Calculated properties

According to r2SCAN ΔSCF on r2SCAN+rVV10 geometries, a surface Hf atom (bonded to 7 O, and to F of the adsorbate; 4.5 Å below the adsorbate-free surface's top heavy atom) beside reacted ClF3 (split into ClF2 (on Hf) and F (on Hf)) on amorphous HfO2 with 6.7 F per nm² (coverage 0.84 per nm²) (remark: its lab check passed, but had no case like this; one small patch, and a learned potential made the glass; the surface is metastable, as it has a lower form; other products may be lower; less sure for a transition metal in a compound) has a Hf 4f7/2 relative binding energy (substrate line set to zero) of 0.15 eV, a Hf 4f7/2 initial-state shift vs. the substrate line of 0.10 eV and a ΔBE_final(Hf 4f7/2) vs. substrate peak of 0.05 eV.